First-principles data

When lead telluride (P6_3/mmc) is calculated with r2SCAN+rVV10, the electron mass (in the ab plane) is 0.30 m_e and the electron mass (along c) is 0.12 m_e. When PbTe (Fm-3m) is measured, the electron mass is 0.22 m_e (300 K). When PbTe (halite, Fm-3m) is measured, the electron mass is 0.21 m_e (density-of-states).

When C6H10N4O (P-1) is calculated with r2SCAN+rVV10, the electron mass (at 28° from the normal to the bc plane) is 4.6 m_e, the electron mass (at 13° from [011]) is 12 m_e and the electron mass (at 21° from the normal to the ab plane) is 30 m_e.

When Cs3Ba2NpS6 (C2/m) is calculated with r2SCAN+rVV10, the electron mass (along a) is 2.5 m_e, the electron mass (along b) is 36 m_e and the electron mass (normal to the ab plane) is 47 m_e.

We ran r2SCAN+rVV10 on PmHICl (R3m) and found that its electron mass (in the ab plane) is 1.8 m_e and its electron mass (along c) is 1.4 m_e.

We ran r2SCAN+rVV10 on Ag2SnTeSe2 (Cmc2_1) and found that its electron mass (along c) is 0.050 m_e, its electron mass (along b) is 0.064 m_e and its electron mass (along a) is 0.077 m_e.

We ran r2SCAN+rVV10 on BaSn2Te3 (P-3m1) and found that its electron mass (in the ab plane) is 0.20 m_e and its electron mass (along c) is 1.1 m_e.

We ran r2SCAN+rVV10 on thallium hafnium bromide (R-3) and found that its electron mass (in the ab plane) is 2.0 m_e and its electron mass (along c) is 1.7 m_e.

We ran r²SCAN on ordered BeSe0.5S0.5 (P-4m2) and found that its electron mass (in the ab plane) is 0.43 m_e and its electron mass (along c) is 0.25 m_e.

When ordered K0.5Na0.5CoBr4 (P1) is calculated with r2SCAN+U+rVV10, the electron mass (along a) is 4.1 m_e.

We ran r2SCAN+U on Ba2Ni3Fe8Sb2O22 (C2/m) and found that its electron mass (along b) is 2.2 m_e, its electron mass (along a) is 2.8 m_e and its electron mass (along c) is 15 m_e.

We ran r2SCAN+rVV10 on C15H14N2OSe (P-1) and found that its electron mass (at 20° from c) is 3.2 m_e, its electron mass (at 24° from the normal to the bc plane) is 7.3 m_e and its electron mass (at 6° from the normal to the ac plane) is 10 m_e.

We ran r2SCAN+U+rVV10 on Cs2CaMnI6 (P-3m1) and found that its electron mass (in the ab plane) is 1.9 m_e and its electron mass (along c) is 5.9 m_e.